Computed values

Within HSE06, the calcium–indium complex (Ca_Ga–In_Ga) in GaN (charge +1, spin 1, about Cs symmetry, nucleus: N with 3 Ga at 1.96 to 1.99 Å and 1 Ca at 2.26 Å, with the most spin, mean of 2 alike) is found to have a ¹⁴N principal hyperfine coupling constant (smallest in magnitude) of -3.99 MHz, a ¹⁴N A-tensor eigenvalue of intermediate magnitude of -4.01 MHz, a ¹⁴N hyperfine A-tensor eigenvalue with the largest absolute value of 49.0 MHz and a core spin-polarisation contribution to the ¹⁴N Fermi contact term of -18.0 MHz.

The zirconium–vacancy complex (Zr_Al–V_N) in AlN (charge -1, spin 1/2, about Cs symmetry, nucleus: N with 4 Al at 1.85 to 1.94 Å, 3.71 Å from the atom with the most spin, mean of 2 alike) was studied in HSE06, where its ¹⁴N principal hyperfine coupling constant (smallest in magnitude) equals 1.52 MHz, its ¹⁴N A-tensor eigenvalue of intermediate magnitude equals 1.72 MHz, its ¹⁴N hyperfine A-tensor eigenvalue with the largest absolute value equals 3.31 MHz and its core spin-polarisation contribution to the ¹⁴N Fermi contact term equals -0.34 MHz.